DFT results

lithium hydroxide (space group P1, triclinic) | HSE06 | calculated band gap 6.52 eV
Ba2Sn6Te9 (space group P-31m) | r²SCAN | density 5.75 g/cm³ | energy above competing phases 75 meV/atom | cohesive energy 3.21 eV/atom | states at Fermi level 0.82 per eV per atom
GdTh2As2Te (space group P63/mmc) | r2SCAN+rVV10 | bulk modulus 90 GPa
gold tin fluoride AuSnF₈ (space group P1̄, triclinic), no spin | r²SCAN | calculated least direct gap 0.46 eV
BaTl2 (space group P63/mmc) | the RPA on formation and cohesion (on PBEsol's orbitals) | formation energy by the RPA -0.44 eV per atom | cohesive energy by the RPA 2.46 eV per atom
4H-barium ruthenate (space group P6₃/mmc, hexagonal), double counting: following, kelvin: 600 | PBEsol+DMFT at 600 K, paramagnetic | paramagnet's gap by DMFT 0.0 eV | mass enhancement by DMFT 1.9 | electronic heat capacity coefficient γ by DMFT, per formula unit 21.1 mJ/(mol K²) | paramagnet's largest lasting local moment along one axis by DMFT 0.8 μB | largest instantaneous local moment along one axis by DMFT 1.73 μB
yttrium nickel silicide YNiSi₂ (space group Cmcm, orthorhombic) | r²SCAN | shear modulus 72 GPa | Young's modulus 182 GPa
intermetallic Sc₂CuAl₃ (space group Cmcm, orthorhombic) | r²SCAN | energy of formation -0.51 eV/atom